ωB97M(2)//PBE0-D3(BJ) gives the gas-phase reaction HCOOH → CO2 + H2 (remark: the same calculation in ωB97M-V missed its lab check on main-group barriers) a one-step enthalpy of activation, 298 K of 287.8 kJ/mol.